Compound, Symmetry, Case, Theory, Theoretical minimum direct band gap [eV]
ZnBeS₂, -, "thin film exposing the (010) face, about 12 Å thick ({10-10} on the underlying hexagonal axes)", WC, 3.098
cubic Rb₂PoBr₆, Fm-3m, "(1 1 1) surface, 6.2 Å film", DFT-HSE06, 3.827
trigonal GaB₃N₃P, P3m1, "(11-20) surface, 4.3 Å film", HSE12s, 1.380
orthorhombic InYO₃, Pnma, "(0 0 1) surface, 8.2 Å film", DFT-HSE06, 3.440